Simulation summary

| crystal | space group | functional | result |
|---|---|---|---|
| OsPS | P21/c | r2SCAN+rVV10 | formation energy from the elements -0.58 eV per atom |
| orthorhombic Na₂CaI₄ | No. 65 | r2SCAN+rVV10 | bulk modulus B 14 GPa |